Computed values

At the DFT (r2SCAN) level, Pt5Al2 [Ibam] shows a density of 16.26 g cm⁻³, a decomposition energy ΔE_d (compound minus competing phases) of 95 meV/atom, an E_coh per atom of 5.80 eV/atom and a density of states at the Fermi level of 0.44 per eV per atom.
At the r2SCAN+rVV10 level, Cs2AgInCl6 double perovskite [Fm-3m] shows an enthalpy of formation of -1.75 eV/atom.